DFT results

## interfacial Cu at coincident Ir(111)/w-AlN(000-1) (N-terminated), 1 solute per 0.77 nm², 4:3 surface unit cell match, twist angle 30°, AlN strain 1% and 1%
RPBE results
remark: the same calculation in r2SCAN missed its lab check; an idealized interface, with no sites tried inside the AlN; the fracture surfaces are metastable; includes a transfer of charge that parted faces wouldn't have
Rice-Wang change in work of separation per solute atom, solute on the AlN fracture surface (negative if embrittling): -0.17 eV